Calculated properties

LAK ΔSCF on r2SCAN geometries predicts that an O atom (neighbours Ga at 1.89 Å (which has 4 O), Zn at 2.00 Å (2 O), Zn at 2.13 Å (4 O), In at 2.21 Å (5 O); 2.5 Å from the defect) at an O vacancy (charge 0; the missing O was bonded to 2 In and 1 Zn; nearest metals Zn at 1.6 Å, In at 1.9 Å, In at 2.5 Å, Ga at 3.0 Å and Ga at 3.5 Å) in amorphous InGaZnO4 of low density (4.75 g/cm³) (remark: not checked against measurements; a learned potential made the glass) has an O 1s core-level binding energy shift relative to the O average in the defect-free film of 0.18 eV.

PBEsol ΔSCF on HSE06 geometries predicts that an O atom (bonded to 2 Si at 1.61 to 1.63 Å with an angle of 144°; 5.6 Å into the amorphous SiO2 from the interface) in a stack of SiO<sub>2</sub>/Si<sub>3</sub>N<sub>4</sub> interface (remark: atoms' shifts narrowly missed their lab check; one small model of the interface) has an O 1s CLS vs. mean BE inside a-SiO<sub>2</sub> of -0.03 eV, an O 1s binding-energy shift in the initial-state approximation, referenced to the mean line inside the amorphous SiO<sub>2</sub> layer of 0.03 eV and a ΔBE(O 1s) from final-state screening (vs. a-SiO<sub>2</sub> interior average) of -0.06 eV.

HSE06 ΔSCF gives an O atom (bonded to 1 H at 0.97 Å, 1 Si at 1.74 Å and 1 Al at 1.82 Å; bonded to the added H; 1.2 Å into the amorphous SiO2 from the interface) at interstitial H (charge +1; 1.9 Å into the amorphous SiO2 from the interface) in a stack of amorphous Al<sub>2</sub>O<sub>3</sub> on an amorphous SiO<sub>2</sub> substrate (remark: atoms' shifts narrowly missed their lab check; one small model of the interface; includes this model's interface dipole) an E<sub>B</sub> − ⟨E<sub>B</sub>⟩ for O 1s (average taken inside the amorphous Al<sub>2</sub>O<sub>3</sub> without the defect) of 4.05 eV.

PBEsol ΔSCF on r2SCAN+rVV10 geometries predicts that an O atom (in O2S; bonded to S) of reacted SO2 (inserted into a surface Si-O bond) on amorphous SiO<sub>2</sub> with 4.1 OH groups/nm² (coverage 0.69 per nm²) (remark: not checked against measurements; one small patch, and a learned potential made the glass; the surface is metastable, as it has a lower form; other products may be lower) has an O 1s core-level shift with respect to S-bound O in gaseous SO<sub>2</sub> of -1.72 eV.

r2SCAN ΔSCF predicts that Mo<sub>Ga</sub> in beta-Ga<sub>2</sub>O<sub>3</sub> (C2/m, monoclinic) (charge +3, on the Ga site with 4 O at 1.84 to 1.87 Å, atom: O with 1 Mo at 1.75 Å and 2 Ga at 2.20 to 2.21 Å, 1.8 Å from the defect) (remark: such values missed their lab check) has a ΔE<sub>B</sub>(O 1s) relative to the same site in the perfect lattice of 2.52 eV, an O 1s BE shift referenced to the mean over O sites in the pristine host of 2.30 eV, an initial-state contribution to the O 1s core-level shift relative to the same site in the perfect crystal of 3.15 eV and a final-state contribution to the O 1s core-level shift relative to the same site in the perfect crystal of -0.63 eV.

PBEsol ΔSCF on r2SCAN+rVV10 geometries predicts that an O atom (bonded to H and C, and to Ta of the surface; donating an H bond to O) of intact adsorbed hexafluoroacetylacetone (enol) on TaN(100) (cubic, clean, distorted) (coverage 0.65 per nm²) (remark: not checked against measurements; the thin slab distorts; the surface is metastable, as it has a lower form; the slab is probably too thin, so it may be 0.4 eV off) has a core-level O 1s binding-energy shift (relative to O bonded to H and C in gaseous Hhfac, after adding the adsorbate-free surface's work function) of -3.20 eV.

LAK ΔSCF on r2SCAN geometries gives an O atom (neighbours In at 2.15 Å (which has 3 O), In at 2.17 Å (5 O), In at 2.19 Å (5 O), In at 2.37 Å (6 O); 2.45 Å from the defect) at an O vacancy (charge 0; the missing O was bonded to 3 In; nearest metals In at 1.5 Å, In at 1.9 Å, In at 2.6 Å, In at 3.0 Å and In at 3.5 Å) in a-In–Ga–Zn–O with cation ratio In:Ga:Zn = 10:1:1 (remark: not checked against measurements; a learned potential made the glass) an O 1s core-level binding energy shift relative to the O average in the defect-free film of 0.08 eV.

r2SCAN ΔSCF on HSE06 geometries gives an O atom (bonded to 2 Si at 1.63 Å with an angle of 130°; 5.0 Å from the defect's centre; 4.4 Å into the amorphous SiO2 from the interface at the Ga face (0001) of GaN) at an O vacancy (charge 0; 3.6 Å into the amorphous SiO2 from the interface at the Ga face (0001) of GaN) in a stack of SiO2 on the polar faces of GaN (remark: atoms' shifts narrowly missed their lab check; one small model of the interface) a defect-induced shift in the O 1s binding energy of the same atom of -0.09 eV.

HSE06 ΔSCF on r2SCAN geometries predicts that an O atom (of a hydroxyl; neighbours Ga at 1.91 Å (which has 5 O), In at 2.16 Å (6 O); H at 0.979 Å; 0.98 Å from the defect) at interstitial H (charge +1; as a hydroxyl; nearest metals Ga at 2.4 Å, Ga at 2.7 Å, In at 2.7 Å, Zn at 2.8 Å and Ga at 2.9 Å) in amorphous In-Ga-Zn oxide (In:Ga:Zn = 2:3:1) (remark: a learned potential made the glass; without the cell's charged background, about 0.2 eV higher per unit of positive charge) has an O 1s core-level binding energy shift relative to the O average in the defect-free film of 1.30 eV.

PBEsol ΔSCF on r2SCAN geometries predicts that the Mg<sub>Al</sub>–H<sub>i</sub> center in alpha-Al<sub>2</sub>O<sub>3</sub> (R-3c, rhombohedral) (charge 0, atom: O with 3 Al at 1.81 to 1.93 Å and 1 Mg at 1.87 Å, 1.9 Å from the defect) (remark: such values missed their lab check) has an O 1s core-level binding energy shift from the defect-free crystal of -0.42 eV.

r2SCAN ΔSCF predicts that an O atom (of a hydroxyl; neighbours Ga at 1.89 Å (which has 4 O), Zn at 2.15 Å (5 O); H at 0.967 Å; 0.97 Å from the defect) at interstitial H (charge +1; as a hydroxyl; nearest metals Ga at 2.3 Å, Zn at 2.6 Å, Ga at 2.9 Å, In at 3.1 Å and Ga at 3.2 Å) in a-In–Ga–Zn–O with cation ratio In:Ga:Zn = 2:2:1 (remark: a learned potential made the glass; includes a lasting rearrangement of the glass; without the cell's charged background, about 0.2 eV higher per unit of positive charge) has an O 1s core-level binding energy shift relative to the O average in the defect-free film of 1.72 eV.

r2SCAN ΔSCF gives an O atom (neighbours Ga at 1.83 Å (which has 4 O), In at 2.11 Å (5 O), In at 2.14 Å (5 O)) in a-In–Ga–Zn–O with cation ratio In:Ga:Zn = 4:2:3 (defect-free, quenched sample 2) (remark: not checked against measurements; a learned potential made the glass) an O 1s core-level binding energy shift relative to the O average in the defect-free film of -0.27 eV.

r2SCAN ΔSCF on r2SCAN+rVV10 geometries predicts that an O atom (in ClMoO2; bonded to Mo; one of 2 alike) of the adsorbed product of the step Si-H* + MoO2Cl2 → Si-MoO2Cl* + HCl on H-terminated Si<sub>0.5</sub>Ge<sub>0.5</sub>(100)-(2×1) (one H per dimer atom) (coverage 0.82 per nm²) (remark: not checked against measurements; one random arrangement of the alloy; the product may have lower forms; less sure, as electrons probably drifted into a level that the hole pulls down) has an O 1s core-level shift with respect to Mo-bound O in gaseous MoO<sub>2</sub>Cl<sub>2</sub> of -3.32 eV and a final-state effect on the O 1s core-electron binding energy shift from O bonded to Mo in gaseous MoO<sub>2</sub>Cl<sub>2</sub> of -2.45 eV.

PBEsol ΔSCF on HSE06 geometries gives the mean line of the regular O atoms inside the amorphous HfO2 in a stack of amorphous La2O3 on amorphous HfO2 (remark: one small model of the interface; includes this model's interface dipole) an O 1s CLS vs. mean BE inside a-La<sub>2</sub>O<sub>3</sub> of 1.29 eV.

LAK ΔSCF on r2SCAN geometries gives an O atom (neighbours Zn at 1.95 Å (which has 4 O), Zn at 1.97 Å (4 O), Zn at 1.99 Å (2 O), Zn at 2.01 Å (3 O); 2.48 Å from the defect) at an O vacancy holding one H (charge -1; as H on metal; the missing O was bonded to 1 In and 3 Zn; nearest metals Zn at 1.6 Å, Zn at 1.8 Å, In at 2.0 Å, Zn at 2.1 Å and Zn at 3.5 Å) in a-In–Ga–Zn–O with cation ratio In:Ga:Zn = 1:1:4 (remark: not checked against measurements; a learned potential made the glass; it may ionize in a larger cell; metals trap two of the electrons, and in HSE06 such forms are almost never as stable as charge +1; without the cell's charged background, about 0.2 eV higher per unit of positive charge) an O 1s core-level binding energy shift relative to the O average in the defect-free film of -0.07 eV.

r2SCAN ΔSCF on HSE06 geometries gives an O atom (bonded to 2 Al at 1.77 to 1.79 Å and 2 In at 2.23 to 2.46 Å; 4.4 Å from the defect's centre; at the interface) at an O vacancy (charge +2; 1.2 Å into the amorphous Al2O3 from the interface) in a stack of In<sub>2</sub>O<sub>3</sub>(001) (bixbyite, Ia-3) with an amorphous Al<sub>2</sub>O<sub>3</sub> overlayer (remark: atoms' shifts narrowly missed their lab check; one small model of the interface; not converged with the cell's size) a defect-induced shift in the O 1s binding energy of the same atom of 1.75 eV.

PBEsol ΔSCF on HSE06 geometries gives an O atom (bonded to 1 H at 0.96 Å and 1 Si at 1.60 Å with an angle of 120°; 3.3 Å into the amorphous SiO2 from the interface at the Si face (0001) of 4H-SiC) in a stack of 4H-SiC with SiO<sub>2</sub> films on its polar faces (remark: atoms' shifts narrowly missed their lab check; one small model of the interface) an O 1s CLS vs. mean BE inside a-SiO<sub>2</sub> of -0.49 eV, an O 1s binding-energy shift in the initial-state approximation, referenced to the mean line inside the amorphous SiO<sub>2</sub> layer of -0.69 eV and a ΔBE(O 1s) from final-state screening (vs. a-SiO<sub>2</sub> interior average) of 0.20 eV.

RPBE ΔSCF on r2SCAN+rVV10 geometries predicts that an O atom (bonded to Mo, and to 3 Co of the surface) of intact adsorbed MoO2Cl2 on clean (0001) surface of cobalt (coverage 1.19 per nm²) (remark: not checked against measurements; partly dissociated, with a bond stretched by over 18%; at best metastable, as a reacted form is lower) has a chemical shift of the oxygen 1s binding energy relative to oxygen bonded to molybdenum in MoO<sub>2</sub>Cl<sub>2</sub> vapour, corrected by adding the work function of the adsorbate-free surface of -2.93 eV.

LAK ΔSCF on r2SCAN geometries gives an O atom (of a hydroxyl; neighbours In at 2.07 Å (which has 5 O), In at 2.26 Å (7 O); H at 0.983 Å; 0.98 Å from the defect) at interstitial H (charge -1; as a hydroxyl; nearest metals In at 2.4 Å, In at 2.5 Å, In at 2.9 Å, Ga at 2.9 Å and Ga at 3.3 Å) in amorphous In-Ga-Zn oxide (In:Ga:Zn = 3:1:1) (remark: a learned potential made the glass; metals trap two of the electrons, and in HSE06 such forms are almost never as stable as charge +1; without the cell's charged background, about 0.2 eV higher per unit of positive charge) an O 1s core-level binding energy shift relative to the O average in the defect-free film of 0.58 eV.

PBEsol ΔSCF on HSE06 geometries predicts that an O atom (bonded to 2 Si at 1.63 Å with an angle of 130°; 3.1 Å from the defect's centre; 2.9 Å into the amorphous SiO2 from the interface) at a Si dangling bond (backed by three Si, a model of the Pb1 centre) with added NH2 (charge 0; 0.6 Å into the amorphous SiO2 from the interface) in a stack of SiO2 on Si(001) (remark: atoms' shifts narrowly missed their lab check; one small model of the interface) has a defect-induced shift in the O 1s binding energy of the same atom of 0.10 eV, an initial-state contribution to the O 1s core-level shift relative to the same atom without the defect of 0.17 eV and a final-state (screening) contribution to the O 1s binding energy shift relative to the same atom in the defect-free structure of -0.07 eV.

HSE06 ΔSCF predicts that an O atom (bonded to 1 Si at 1.67 Å and 2 Hf at 2.10 to 2.11 Å; 2.3 Å from the defect's centre; 0.3 Å into the monoclinic HfO2 from the interface) at an O vacancy (charge +1; spin moment 1 μB; 2.6 Å into the monoclinic HfO2 from the interface) in a stack of monoclinic HfO<sub>2</sub>(001) slab supported on non-crystalline SiO<sub>2</sub> (remark: atoms' shifts narrowly missed their lab check; one small model of the interface; the mean of any spin-split line) has a defect-induced shift in the O 1s binding energy of the same atom of 0.67 eV.

PBEsol ΔSCF on r2SCAN geometries predicts that Nb<sub>Sn</sub> in rutile SnO<sub>2</sub> (charge +1, atom: O with 1 Nb at 1.99 Å and 2 Sn at 2.11 to 2.12 Å, 2.0 Å from the defect) (remark: such values missed their lab check) has an O 1s core-level binding energy shift from the defect-free crystal of 0.43 eV.

r2SCAN ΔSCF gives a hydroxyl's O at interstitial H (charge -1; with two electrons trapped on metals) in amorphous In-Zn oxide (In:Zn = 1:2) (remark: a learned potential made the glass; without the cell's charged background, about 0.2 eV higher per unit of positive charge; most sites may ionize in a larger cell; some sites include a lasting rearrangement of the glass; most sites are probably less stable than at charge +1) a site-averaged O 1s CLS (8 sites, site BE minus mean O BE in the defect-free film) of 1.16 eV, an O 1s binding energy minus its mean over O atoms in the defect-free film, lowest of 8 sites of 0.57 eV and a ΔBE(O 1s) relative to the O mean in the defect-free film (max of 8 sites) of 2.10 eV.

HSE06 ΔSCF on r2SCAN geometries predicts that N<sub>O</sub> in rhombohedral LaAlO<sub>3</sub> (R-3c, rhombohedral) (charge -1, atom: O with 2 Al at 1.89 to 1.92 Å and 4 La at 2.52 to 2.84 Å, 3.8 Å from the defect) (remark: such values missed their lab check) has an O 1s core-level binding energy shift from the defect-free crystal of -0.19 eV.